DFT results

Calculations on a (010)-oriented surface of lapieite (CuNiSbS<sub>3</sub>) (7.4-Å-thick slab) with PET-OMat-S (machine-learned potential) yield a surface energy of 0.5 J/m2. With mBEEF, we obtain for a (110)-oriented surface of Hf-Zr-Ni compound Hf<sub>2</sub>ZrNi [P4/mmm, no. 123] (4.5-Å-thick slab) (remark: doubtful: it includes the strain energy of another functional's geometry) a surface energy of 1.6 J/m2. Calculations on BaInTeO<sub>6</sub>(11-20) [P312, no. 149] (10.9-Å-thick slab) with PBEsol yield a surface energy of 0.9 J/m2. With r2SCAN, we obtain for a (11-20)-oriented surface of AlSnO<sub>3</sub> (aluminum tin oxide) [P-31m, no. 162] (5.0-Å-thick slab) a surface energy of 1.1 J/m2.